DFT results

Crystal; Symmetry; Case; Functional; Remark; Result
BN; F-43m, No. 216; Ni on the B site (Ni_B), energetically preferred configuration in each charge state; r2SCAN meta-GGA; not checked against measurements; "(0/+1) defect level above the top of the valence band 0.09 eV; pressure coefficient of the (+1/0) charge transition level with respect to the valence band edge 3 meV/GPa; d[E_C − ε(+1/0)]/dP 1 meV/GPa"
tetragonal (P42/nmc) HfO2 with Si on 12.5% of the cation sites, with the dopants clustered on neighbouring sites; -; stress-free, Hf28Si4O64 cell; r2SCAN+rVV10; "not checked against measurements; the tetragonal cell is distorted, and is tetragonal only on average"; "arithmetic mean of the Voigt and Reuss bulk moduli 200 GPa; Hill shear modulus, G_H 70 GPa"
atomic Cl adsorbed on clean W(110); -; areal density of adsorbates: 0.88 nm⁻²; r2SCAN+rVV10; this method missed its lab check; "binding energy to the surface (negative if bound) -4.43 eV; E_ads (vs. ½ Cl₂) -3.12 eV"
amorphous In-Ga-Zn-O (In:Ga:Zn = 3:2:1); -; "O atom (bonded to 3 In and 1 Zn; 3.08 Å from the defect) at interstitial H (charge -1; as a hydroxyl; nearest metals Ga at 2.3 Å, Zn at 2.5 Å, Ga at 2.6 Å, In at 2.8 Å and In at 2.8 Å)"; r2SCAN meta-GGA; "such values missed their lab check; a learned potential made the glass; metals trap two of the electrons, and in HSE06 such forms are almost never as stable as charge +1; includes a lasting rearrangement of the glass"; "¹⁷O quadrupole coupling constant (C_Q) 3.01 MHz; EFG asymmetry parameter η 0.53"
Si-Si bond cleavage by aqueous HF₂⁻ in the Si(OSiH₃)₂(SiH₃)-SiH₃ cluster model of silicon beneath its native oxide; -; 3 extra explicit H2O, [etchant] = 1 M, associative pathway; r2SCAN-D4/SMD//B3LYP-D4; this method missed its lab check; "ΔG of the reactant complex vs. separated reactants (25 °C) 30.9 kJ/mol; free energy of the Si–F bond-forming transition state TS1 relative to the isolated reactants at 25 °C 38.0 kJ/mol; Gibbs free energy of the first intermediate (adduct) relative to the separated reactants at 25 °C 36.1 kJ/mol; Gibbs energy change from the separated reactants to transition state 2 (Si–Si bond scission) at 25 °C 58.8 kJ/mol; G(INT2) − G(separated reactants) at 25 °C (bond broken, new group on the center) 43.9 kJ/mol; free energy of the third transition state (2 hydrogen transfers) relative to the isolated reactants at 25 °C 49.4 kJ/mol"
the gas-phase reaction AlMe2(NHEt) → AlHMe2 + HN=CHMe; -; -; PBE0-D3(BJ); not checked against measurements; "ΔH_298K for the reaction 191.8 kJ/mol; ΔrS(298 K, 1 bar) 160 J/(mol K)"
gas-phase dissociation TiCp(OMe)2 → Ti(OMe)2 + Cp; -; -; ωB97M-V//ωB97X-D3(BJ); not checked against measurements; bond strength (BDE, 0 K) 4.02 eV
bulk ZnO (P63mc) in which antimony occupies 2.78% of the zinc positions (impurity density 1.2×10²¹ cm⁻³); -; regular array of uncharged dopant atoms, r2SCAN-optimized cell of the undoped host, site point group 3m, spin-orbit effects omitted; LAK on r2SCAN geometries; "not checked against measurements; another form is close in energy, and other methods may prefer it"; "dopant-induced shift of the lowest CBM sublevel -1.264 eV; spectral weight carried by the lowest level arising from the conduction-band-edge splitting 28 %; conduction band edge shift ΔE_c on doping (second-lowest split level) 0.435 eV; unfolded spectral weight of the second-lowest component of the split conduction band minimum 68 %"
O vacancy capturing one H in amorphous In-Zn-O (In:Zn = 1:1); -; charge: -1, H–In bonds: 1.70 Å and 2.28 Å, nearest O to H: 2.50 Å; r2SCAN meta-GGA; "a learned potential made the glass; this method's wavenumbers just missed their lab check"; "highest harmonic vibrational frequency of H 1858 cm-1; QTAIM charge of H -0.40 e"
Ru(0001), with a quarter layer of O in hcp hollows (2×2); -; "surface Ru atom (bonded to 9 Ru, and to 2 C of the adsorbate; 1.1 Å below the adsorbate-free surface's top heavy atom) beside intact adsorbed C2H4, coverage 0.99 per nm²"; r2SCAN+rVV10; -; "d_min(Ru–Ru) 2.66 Å; longest Ru–Ru bond length 2.72 Å; surface–adsorbate Ru–C bond length 2.27 Å"
polar orthorhombic (Pca21) Hf0.5Zr0.5O2 with Sr on 3.12% of the cation sites and compensating vacancies on 1.56% of the O sites; -; (111) film at -1% biaxial strain, one quasi-random Zr16Hf15SrO63 cell, single domain, axis 1 the long one and 3 along the polarization as counted from fluorite; DFT-LDA; not checked against measurements; effective d33 of a film clamped by its substrate, along the film normal -2.92 pm/V
zinc-blende SiC; -; H–vacancy complex (Hᵢ–V_C), 3C polytype, charge 0, spin 1/2, about C2v symmetry, nucleus: C with 4 Si at 1.88 to 1.89 Å, 4.7 Å from the atom with the most spin, mean of 2 alike; r2SCAN on HSE06 geometries; -; atomic spin population (Voronoi partitioning) 0.012 electrons